DFT results

Task: estimate the DFT (PBEsol) result for Lu substituting for La (12-fold site) in La3PdCu3 [C2] (1 in 15).
Answer: electronic density of states near the Fermi level (within about 0.4 eV) 0.829 states/eV per atom

Task: estimate the r2SCAN meta-GGA result for a Rb_Ba center (5-fold site) in hexagonal Ba5Al6 [P-6m2, no. 187] (1 in 15).
Answer: electronic density of states near the Fermi level (within about 0.4 eV) 0.609 states/eV per atom

Q: What does DFT (PBEsol) give for a La_Eu center in hexagonal EuAg5 [P6/mmm, no. 191] (1 in 6)?
A: The electronic density of states near the Fermi level (within about 0.4 eV) is 1.317 states/eV per atom, the spin polarization near EF is 68.16 %, the total spin magnetic moment of the cell is 36.08 Bohr magnetons and the maximum local spin moment is 6.861 Bohr magnetons.

Task: estimate the DFT (PBEsol) result for tetragonal Fe2CrCSn [P4/mmm, no. 123].
Answer: electronic density of states near the Fermi level (within about 0.4 eV) 0.920 states/eV per atom, spin polarization near EF -18.16 % and maximum local spin moment 1.061 Bohr magnetons